DFT results

| compound | symmetry | system | theory | remark | result |
|---|---|---|---|---|---|
| Hf₇SiO₁₆ | P1 | Ag interstitial | r2SCAN meta-GGA | with the framework broken | interstitial silver binding energy -5.04 eV |
| CuPt-type GaInP₂ | - | - | r2SCAN meta-GGA | - | shallow-donor binding energy in the hydrogenic effective-mass approximation 10.3 meV; orbit radius of a donor electron in the hydrogenic model 56.4 angstrom; static relative permittivity εr screening a point charge 12.3 |
| PbGe₂I₆ | R3̄m | - | r2SCAN+rVV10 | - | cell volume per atom 37.6 Å3/atom |
| Zn2GeSiN4 | P21 | - | HSE06 hybrid DFT | - | calculated Eg (direct) 4.18 eV; calculated band gap in the presence of spin-orbit coupling 4.18 eV |
| Bi₃Ba₄ | I4̄3d | - | r2SCAN meta-GGA | - | bulk elastic modulus 26 GPa |
| Ti4VSi3 | P-31m | (10-12) surface | r2SCAN meta-GGA | - | surface energy σ 2.23 J m-2 |
| GaBaSi | P6̄m2 | - | r2SCAN meta-GGA | - | total magnetic moment per atom 0.00 Bohr magnetons per atom |
| VInO₂ | C2/m | - | r2SCAN+U | - | shear elastic modulus 65 GPa; Young's modulus (Y) 169 GPa |
| calcium nitride chloride | R3̄m | - | HSE06 hybrid DFT | - | calculated electronic band gap 3.47 eV |
| V₄LiO₁₀ | P1 | - | r2SCAN+U | the magnetic order is undecided | largest atom-resolved magnetic moment 0.66 Bohr magnetons; magnetic polarization J 0.00 T; min(E_non-FM) − EFM -1 meV per magnetic atom |
| Al₂LaSi₂ | P3̄m1 | - | r2SCAN+rVV10 | - | total magnetic moment per atom 0.00 Bohr magnetons per atom |
| SrCu9Sn4 | I4/mcm | - | r2SCAN meta-GGA | - | bulk elastic modulus 103 GPa |